DFT results

interstitial C atom beneath the NiSi₂(111) surface with Si termination, 2.0 carbon atoms per nm², in the most stable of the sites lying up to 2.58 Å under the surface
functional: BEEF-vdW on rescaled rev-vdW-DF2 geometries
remark: the same calculation in rev-vdW-DF2 missed its lab check on pure metals
E_abs(C) relative to gas-phase CH₄ minus 2 H₂ (negative = energetically favorable): 3.85 eV
energy difference ΔE with respect to C at the surface adsorption site: 0.52 eV

interstitial P atom beneath the θ-CuAl₂(001) surface with Al termination, areal phosphorus concentration 1.4 nm⁻², lowest-energy configuration with the atom 2.15–4.3 Å below the surface
functional: BEEF-vdW on rescaled rev-vdW-DF2 geometries
remark: the same calculation in rev-vdW-DF2 missed its lab check on pure metals; a whole plane shifted sideways, so it may depend on the slab's size; metastable, as a structure with a displaced host atom lies lower
absorption energy of P relative to PH₃(g) − 3/2 H₂(g) (negative = exothermic): 1.24 eV
energy difference ΔE with respect to P at the surface adsorption site: 2.65 eV

interstitial nitrogen impurity just beneath the (111) face of iridium, 1.7 nitrogen atoms per nm², in the most stable of the sites lying up to 2.15 Å under the surface
functional: RPBE on rescaled rev-vdW-DF2 geometries
remark: the same calculation in rev-vdW-DF2 missed its lab check on pure metals
absorption energy of N relative to NH₃(g) − 3/2 H₂(g) (negative = exothermic): 2.90 eV
energy difference ΔE with respect to N at the surface adsorption site: 2.00 eV

interstitial hydrogen impurity just beneath the (110) face of molybdenum, 1.8 hydrogen atoms per nm², in the most stable of the sites lying up to 2.15 Å under the surface
functional: BEEF-vdW on rescaled rev-vdW-DF2 geometries
remark: the same calculation in rev-vdW-DF2 missed its lab check on pure metals
E_abs = E(host + H) − E(host) − ½ E(H₂, gas): 0.89 eV
energy difference ΔE with respect to H at the surface adsorption site: 1.46 eV

interstitial carbon impurity just beneath the (110) face of tungsten, areal carbon concentration 1.8 nm⁻², lowest-energy configuration with the atom 2.15–4.3 Å below the surface
functional: r2SCAN+rVV10 on rescaled rev-vdW-DF2 geometries
remark: the same calculation in rev-vdW-DF2 missed its lab check on pure metals
E_abs(C) relative to gas-phase CH₄ minus 2 H₂ (negative = energetically favorable): 3.20 eV
energy difference ΔE with respect to C at the surface adsorption site: 2.28 eV

interstitial chlorine just below the Al/Ni-terminated (110) surface of NiAl, areal chlorine concentration 1.4 nm⁻², lowest-energy configuration with the atom 2.15–4.3 Å below the surface
functional: RPBE on rescaled rev-vdW-DF2 geometries
remark: the same calculation in rev-vdW-DF2 missed its lab check on pure metals
Cl absorption energy relative to gas-phase HCl − ½ H₂ (negative = exothermic): 5.98 eV
energy difference ΔE with respect to Cl at the surface adsorption site: 6.62 eV

interstitial chlorine impurity just beneath the (100) face of rhodium, areal chlorine concentration 1.7 nm⁻², lowest-energy configuration with the atom 2.15–4.3 Å below the surface
functional: BEEF-vdW on rescaled rev-vdW-DF2 geometries
remark: the same calculation in rev-vdW-DF2 missed its lab check on pure metals; a host atom moved far off its site
Cl absorption energy relative to gas-phase HCl − ½ H₂ (negative = exothermic): 5.28 eV
energy difference ΔE with respect to Cl at the surface adsorption site: 6.53 eV

interstitial carbon just below the Al/Co-terminated (110) surface of CoAl, areal carbon concentration 1.5 nm⁻², lowest-energy configuration with the atom 2.15–4.3 Å below the surface
functional: r2SCAN+rVV10 on rescaled rev-vdW-DF2 geometries
remark: the same calculation in rev-vdW-DF2 missed its lab check on pure metals; the slab may have a lower magnetic state; a whole plane shifted sideways, so it may depend on the slab's size
E_abs(C) relative to gas-phase CH₄ minus 2 H₂ (negative = energetically favorable): 4.53 eV
energy difference ΔE with respect to C at the surface adsorption site: 2.77 eV

subsurface interstitial H under the Al/Ir-terminated IrAl(110) surface, 2.0 H atoms/nm², most stable site 2.15 to 4.3 Å deep
functional: RPBE on rescaled rev-vdW-DF2 geometries
remark: the same calculation in rev-vdW-DF2 missed its lab check on pure metals
E_abs = E(host + H) − E(host) − ½ E(H₂, gas): 1.36 eV
energy difference ΔE with respect to H at the surface adsorption site: 1.86 eV

interstitial boron just below the Ni/Si-terminated (111) surface of NiSi, axes b < a < c, 1.3 B atoms/nm², most stable site 2.15 to 4.3 Å deep
functional: RPBE on rescaled rev-vdW-DF2 geometries
remark: the same calculation in rev-vdW-DF2 missed its lab check on pure metals
absorption energy of B relative to BH₃(g) − 3/2 H₂(g) (negative = exothermic): 0.78 eV
energy difference ΔE with respect to B at the surface adsorption site: 1.58 eV

interstitial hydrogen impurity just beneath the (0001) face of ruthenium, areal hydrogen concentration 1.7 nm⁻², lowest-energy configuration with the atom 2.15–4.3 Å below the surface
functional: BEEF-vdW on rescaled rev-vdW-DF2 geometries
remark: the same calculation in rev-vdW-DF2 missed its lab check on pure metals
E_abs = E(host + H) − E(host) − ½ E(H₂, gas): 0.53 eV
energy difference ΔE with respect to H at the surface adsorption site: 0.95 eV

interstitial hydrogen impurity just beneath the (100) face of palladium, 1.6 hydrogen atoms per nm², in the most stable of the sites lying up to 2.15 Å under the surface
functional: BEEF-vdW on rescaled rev-vdW-DF2 geometries
remark: the same calculation in rev-vdW-DF2 missed its lab check on pure metals
E_abs = E(host + H) − E(host) − ½ E(H₂, gas): 0.03 eV
energy difference ΔE with respect to H at the surface adsorption site: 0.26 eV

subsurface interstitial C under the Ru/Si-terminated CsCl-type RuSi(110) surface, 1.4 carbon atoms per nm², in the most stable of the sites lying up to 2.15 Å under the surface
functional: r2SCAN+rVV10 on rescaled rev-vdW-DF2 geometries
remark: the same calculation in rev-vdW-DF2 missed its lab check on pure metals
E_abs(C) relative to gas-phase CH₄ minus 2 H₂ (negative = energetically favorable): 3.62 eV
energy difference ΔE with respect to C at the surface adsorption site: 1.08 eV

interstitial fluorine just below the Al/Sc-terminated (111) surface of Al₃Sc, 1.1 fluorine atoms per nm², in the most stable of the sites lying up to 2.15 Å under the surface
functional: rev-vdW-DF2
remark: this method missed its lab check on pure metals
F absorption energy relative to gas-phase HF − ½ H₂ (negative = exothermic): 0.04 eV
energy difference ΔE with respect to F at the surface adsorption site: 1.84 eV

interstitial oxygen impurity just beneath the (110) face of tantalum, 1.6 oxygen atoms per nm², in the most stable of the sites lying up to 2.15 Å under the surface
functional: rev-vdW-DF2
remark: this method missed its lab check on pure metals
oxygen absorption energy from H₂O gas with release of H₂ gas (positive = endothermic): -0.90 eV
energy difference ΔE with respect to O at the surface adsorption site: 1.81 eV

subsurface interstitial H under the Si-terminated tetragonal WSi2(112) surface, 1.2 H atoms/nm², most stable site 2.15 to 4.3 Å deep
functional: r2SCAN+rVV10 on rescaled rev-vdW-DF2 geometries
remark: the same calculation in rev-vdW-DF2 missed its lab check on pure metals
E_abs = E(host + H) − E(host) − ½ E(H₂, gas): 1.03 eV
energy difference ΔE with respect to H at the surface adsorption site: 1.78 eV

subsurface interstitial N under the Si-terminated MnP-type RhSi(011) surface, axes b < a < c, 1.3 N atoms/nm², most stable site 2.15 to 4.3 Å deep
functional: RPBE on rescaled rev-vdW-DF2 geometries
remark: the same calculation in rev-vdW-DF2 missed its lab check on pure metals; a whole plane shifted sideways, so it may depend on the slab's size
absorption energy of N relative to NH₃(g) − 3/2 H₂(g) (negative = exothermic): 3.39 eV
energy difference ΔE with respect to N at the surface adsorption site: 1.53 eV

subsurface interstitial O under the ferromagnetic Ni(111) surface, 2.1 O atoms/nm², most stable site 2.15 to 4.3 Å deep
functional: RPBE on rescaled rev-vdW-DF2 geometries
remark: the same calculation in rev-vdW-DF2 missed its lab check on pure metals
oxygen absorption energy from H₂O gas with release of H₂ gas (positive = endothermic): 3.18 eV
energy difference ΔE with respect to O at the surface adsorption site: 2.91 eV

subsurface interstitial B under the Cu(111) surface, 2.0 B atoms/nm², most stable site 2.15 to 4.3 Å deep
functional: BEEF-vdW on rescaled rev-vdW-DF2 geometries
remark: the same calculation in rev-vdW-DF2 missed its lab check on pure metals
absorption energy of B relative to BH₃(g) − 3/2 H₂(g) (negative = exothermic): 0.78 eV
energy difference ΔE with respect to B at the surface adsorption site: -0.50 eV

subsurface interstitial N under the Al-terminated Al3Ta(110) surface, 1.4 N atoms/nm², most stable site 2.15 to 4.3 Å deep
functional: RPBE on rescaled rev-vdW-DF2 geometries
remark: the same calculation in rev-vdW-DF2 missed its lab check on pure metals
absorption energy of N relative to NH₃(g) − 3/2 H₂(g) (negative = exothermic): 1.72 eV
energy difference ΔE with respect to N at the surface adsorption site: 1.36 eV

interstitial O atom beneath the IrSi(011) surface with Si termination, axes b < a < c, 1.3 O atoms/nm², most stable site up to 2.15 Å deep
functional: rev-vdW-DF2
remark: this method missed its lab check on pure metals
oxygen absorption energy from H₂O gas with release of H₂ gas (positive = endothermic): 1.88 eV
energy difference ΔE with respect to O at the surface adsorption site: 1.83 eV

interstitial O atom beneath the Mo₃Si(110) surface with Si termination, areal oxygen concentration 1.5 nm⁻², lowest-energy configuration with the atom 2.15–4.3 Å below the surface
functional: r2SCAN+rVV10 on rescaled rev-vdW-DF2 geometries
remark: the same calculation in rev-vdW-DF2 missed its lab check on pure metals
oxygen absorption energy from H₂O gas with release of H₂ gas (positive = endothermic): 2.50 eV
energy difference ΔE with respect to O at the surface adsorption site: 3.14 eV

boron interstitial in the subsurface region of C54-TiSi₂(111) (Si-terminated), axes a < b < c, 1.5 B atoms/nm², most stable site up to 2.15 Å deep
functional: BEEF-vdW on rescaled rev-vdW-DF2 geometries
remark: the same calculation in rev-vdW-DF2 missed its lab check on pure metals; the clean surface is partly reconstructed
absorption energy of B relative to BH₃(g) − 3/2 H₂(g) (negative = exothermic): -0.41 eV
energy difference ΔE with respect to B at the surface adsorption site: 0.10 eV

interstitial oxygen impurity just beneath the (111) face of platinum, areal oxygen concentration 2.1 nm⁻², lowest-energy configuration with the atom 2.15–4.3 Å below the surface
functional: r2SCAN+rVV10 on rescaled rev-vdW-DF2 geometries
remark: the same calculation in rev-vdW-DF2 missed its lab check on pure metals
oxygen absorption energy from H₂O gas with release of H₂ gas (positive = endothermic): 3.72 eV
energy difference ΔE with respect to O at the surface adsorption site: 2.66 eV

interstitial oxygen impurity just beneath the (111) face of aluminum, 2.0 oxygen atoms per nm², in the most stable of the sites lying up to 2.15 Å under the surface
functional: r2SCAN+rVV10 on rescaled rev-vdW-DF2 geometries
remark: the same calculation in rev-vdW-DF2 missed its lab check on pure metals
oxygen absorption energy from H₂O gas with release of H₂ gas (positive = endothermic): -1.31 eV
energy difference ΔE with respect to O at the surface adsorption site: 0.87 eV

interstitial C atom beneath the TaSi₂(101̄2) surface with Si termination, areal carbon concentration 1.0 nm⁻², lowest-energy configuration with the atom 2.15–4.3 Å below the surface
functional: RPBE on rescaled rev-vdW-DF2 geometries
remark: the same calculation in rev-vdW-DF2 missed its lab check on pure metals
E_abs(C) relative to gas-phase CH₄ minus 2 H₂ (negative = energetically favorable): 4.50 eV
energy difference ΔE with respect to C at the surface adsorption site: 2.27 eV

subsurface interstitial P under the Ni-terminated δ-Ni2Si(100) surface, axes b < a < c, 1.9 P atoms/nm², most stable site up to 2.15 Å deep
functional: r2SCAN+rVV10 on rescaled rev-vdW-DF2 geometries
remark: the same calculation in rev-vdW-DF2 missed its lab check on pure metals; the clean slab may be magnetic; a host atom moved far off its site
absorption energy of P relative to PH₃(g) − 3/2 H₂(g) (negative = exothermic): -0.37 eV

subsurface interstitial H under the Co/Si-terminated CoSi(100) surface, 1.3 H atoms/nm², most stable site 2.15 to 4.3 Å deep
functional: BEEF-vdW on rescaled rev-vdW-DF2 geometries
remark: the same calculation in rev-vdW-DF2 missed its lab check on pure metals; the clean slab may be magnetic
E_abs = E(host + H) − E(host) − ½ E(H₂, gas): 0.97 eV

subsurface interstitial C under the Si-terminated CoSi2(111) surface, 2.0 C atoms/nm², most stable site 2.58 to 5.16 Å deep
functional: r2SCAN+rVV10 on rescaled rev-vdW-DF2 geometries
remark: the same calculation in rev-vdW-DF2 missed its lab check on pure metals; the thin clean slab is slightly more stable with its upper planes slid; a whole plane shifted sideways, so it may depend on the slab's size; metastable, as a structure with a displaced host atom lies lower
E_abs(C) relative to gas-phase CH₄ minus 2 H₂ (negative = energetically favorable): 4.14 eV
energy difference ΔE with respect to C at the surface adsorption site: 0.67 eV

subsurface interstitial H under the Al-terminated γ-TiAl(110) surface, indices of the four-atom cell, 1.5 H atoms/nm², most stable site 2.15 to 4.3 Å deep
functional: rev-vdW-DF2
remark: this method missed its lab check on pure metals
E_abs = E(host + H) − E(host) − ½ E(H₂, gas): 0.24 eV
energy difference ΔE with respect to H at the surface adsorption site: 0.78 eV

subsurface interstitial B under the Al-terminated RuAl(100) surface, 1.4 B atoms/nm², most stable site up to 2.15 Å deep
functional: BEEF-vdW on rescaled rev-vdW-DF2 geometries
remark: the same calculation in rev-vdW-DF2 missed its lab check on pure metals; metastable, as a structure with a displaced host atom lies lower
absorption energy of B relative to BH₃(g) − 3/2 H₂(g) (negative = exothermic): 0.53 eV
energy difference ΔE with respect to B at the surface adsorption site: -0.21 eV

atomic hydrogen incorporated interstitially in tetragonal MoSi₂ just below its Si-terminated (112) facet, areal hydrogen concentration 1.2 nm⁻², lowest-energy configuration with the atom 2.15–4.3 Å below the surface
functional: BEEF-vdW on rescaled rev-vdW-DF2 geometries
remark: the same calculation in rev-vdW-DF2 missed its lab check on pure metals
E_abs = E(host + H) − E(host) − ½ E(H₂, gas): 1.11 eV
energy difference ΔE with respect to H at the surface adsorption site: 1.60 eV